{"formula": "bare W(110)", "case": "surface W atom (bonded to H and 10 W, and to C and Si of the adsorbate; 0.1 Å above the adsorbate-free surface's top heavy atom; one of 2 alike) beside reacted SiHMe3 (split into C3H9Si (on W) and H (on W)), coverage 0.88 per nm²", "xc": "r2SCAN on r2SCAN+rVV10 geometries", "remark": "other products may be lower", "ground-state Bader charge of W [e]": 0.13, "net Bader charge of the core-ionized tungsten atom, core-hole charge included [e]": -0.47}